DFT results

Compound	Symmetry	Case	Method	Remark	Result
ZrNbCN	R3m	(11-20) surface, 6.4 Å film	r²SCAN	doubtful	N(E) within ~0.2 eV of EF 0.398 states/eV per atom
PtNiGeSi	P21	-	AM05	-	N(E) within ~0.2 eV of EF 0.410 states/eV per atom
SrPtSi	P213	(001)-oriented surface, 9.7 Å film	PBEsol	-	N(E) within ~0.2 eV of EF 0.530 states/eV per atom
TiW7	Cmmm	(010)-oriented surface, 11.2 Å film	PBEsol	-	N(E) within ~0.2 eV of EF 0.786 states/eV per atom
MnP-type platinum monogermanide	-	(001)-oriented surface, 12.2 Å film	PBEsol	-	N(E) within ~0.2 eV of EF 0.354 states/eV per atom
Zr3WRu2Si3	Amm2	(010) surface, 5.9 Å film	PBE	-	N(E) within ~0.2 eV of EF 0.954 states/eV per atom
fcc Ir	Fm-3m	-	optB86b-vdW	-	N(E) within ~0.2 eV of EF 0.921 states/eV per atom; average Fermi velocity 7.859 10⁵ m/s
Mn2SbPSe6	R3	sheet, 2 layers	rVV10	-	N(E) within ~0.2 eV of EF 0.377 states/eV per atom; spin polarisation of the electronic states near the Fermi level 90.12 %; largest atomic spin magnetic moment 3.753 μB
MoC (molybdenum monocarbide)	-	(11-20)-oriented film, about 7 Å thick, with P for the outermost C	PBE	-	N(E) within ~0.2 eV of EF 0.582 states/eV per atom
YScPb	I4/mmm	(100)-oriented surface, 6.7 Å film	rev-vdW-DF2	-	N(E) within ~0.2 eV of EF 1.548 states/eV per atom
NbN (niobium nitride)	-	(10-10)-oriented film, about 10 Å thick, with Hf for the outermost Nb	PBEsol	-	N(E) within ~0.2 eV of EF 0.345 states/eV per atom
CrPAs	C2/m	(100) surface, 10.9 Å film	PBEsol	doubtful	N(E) within ~0.2 eV of EF 0.549 states/eV per atom
ordered Zr0.5Ti0.5N	R-3m	(10-10)-oriented surface, 3.6 Å film	RPBE	-	N(E) within ~0.2 eV of EF 0.642 states/eV per atom
L12 Fe3Ni	-	(111)-oriented surface, 4.0 Å film	PBEsol	-	N(E) within ~0.2 eV of EF 1.175 states/eV per atom; spin polarisation of the electronic states near the Fermi level -69.16 %; largest atomic spin magnetic moment 2.624 μB
Heusler MnNi2Sn	-	(110)-oriented surface, 6.3 Å film	PBEsol	-	N(E) within ~0.2 eV of EF 0.605 states/eV per atom; spin polarisation of the electronic states near the Fermi level -15.51 %; largest atomic spin magnetic moment 3.713 μB
bismuth-I	-	(11-20)-oriented surface, 9.2 Å film	LDA	doubtful	N(E) within ~0.2 eV of EF 0.261 states/eV per atom
Ge5Si2C3	R3m	(11-20)-oriented surface, 3.5 Å film	LDA	-	N(E) within ~0.2 eV of EF 0.378 states/eV per atom
ordered NbAs0.5P0.5	Imm2	-	PBEsol	doubtful	N(E) within ~0.2 eV of EF 0.172 states/eV per atom; average Fermi velocity 3.127 10⁵ m/s
2H-tantalum disulfide	-	2D sheet, 1 layer	PBE+D3(BJ)	-	N(E) within ~0.2 eV of EF 0.744 states/eV per atom
ordered Zr0.5Ti0.5Si2	F222	(110)-oriented surface, 8.6 Å film	optB88-vdW	-	N(E) within ~0.2 eV of EF 0.641 states/eV per atom
ZrTiGe2Si2	C2	(100)-oriented surface, 8.7 Å film	rSCAN	-	N(E) within ~0.2 eV of EF 0.448 states/eV per atom
YNi2P2	I4/mmm	(100)-oriented surface, 7.7 Å film	PBEsol	-	N(E) within ~0.2 eV of EF 0.515 states/eV per atom
Ru2Al3	I4/mmm	(001)-oriented surface, 21.4 Å film	BLYP	doubtful	N(E) within ~0.2 eV of EF 0.237 states/eV per atom
HfTi2N3	P-3m1	(10-10) surface, 10.6 Å film	LDA	-	N(E) within ~0.2 eV of EF 0.455 states/eV per atom
Zr (zirconium)	-	(0001)-oriented film, about 13 Å thick, with Nb for the outermost Zr	PBEsol	-	N(E) within ~0.2 eV of EF 1.746 states/eV per atom
MoCrAl	I4mm	-	PBEsol	-	N(E) within ~0.2 eV of EF 0.891 states/eV per atom; average Fermi velocity 2.762 10⁵ m/s
InBNSb	R3m	(11-20)-oriented surface, 5.4 Å film	LDA	-	N(E) within ~0.2 eV of EF 0.308 states/eV per atom
NbMoS2Se2	Pm	-	LDA	-	N(E) within ~0.2 eV of EF 0.446 states/eV per atom
rock-salt LaSb	Fm-3m	(001) surface, 16.4 Å film	r²SCAN+D4	doubtful	N(E) within ~0.2 eV of EF 0.055 states/eV per atom
TiNbGe2	Cmmm	-	WC	-	N(E) within ~0.2 eV of EF 0.587 states/eV per atom
Ag2In3	P-3m1	(10-10)-oriented surface, 12.2 Å film	PBEsol	-	N(E) within ~0.2 eV of EF 0.479 states/eV per atom
InAlAsSb	R3m	(11-20) surface, 7.9 Å film	LDA	-	N(E) within ~0.2 eV of EF 0.259 states/eV per atom